Simulation summary

Calculations on a neutral Li interstitial in Rb2NaInF6 [Fm-3m] (30-atom cell, from the pure elements) with hybrid DFT (HSE06) (remark: doubtful: it includes the strain energy of another functional's geometry) yield an E_form of 1.0 eV.

Calculations on W2Os4GaSn [#123] with DFT (PBEsol) yield a density of states N(E) averaged over approximately EF ± 0.4 eV of 0.716 states/eV per atom and a mixing energy relative to WOs2Ga and WOs2Sn in the P4/mmm structure of 11.06 meV/atom.

With DFT (PBEsol), we obtain for a (100) surface slab of Au3Ag8 (t_film ≈ 9 Å, surface ∥ parent {510}_cubic, outermost Ag → Zn) a work function Φ of 4.4 eV.

Calculations on Rh at the Ni position (Rh(Ni)) in LaNiO3 [#167] (Rh doping level: 25%) with DFT (PBEsol) yield a density of states N(E) averaged over approximately EF ± 0.4 eV of 0.468 states/eV per atom, a spin polarisation in the vicinity of the Fermi level of -7.64 %, a total spin magnetic moment of the cell of 1.134 μ_B and a largest single-site spin moment (m_max) of 0.434 μ_B.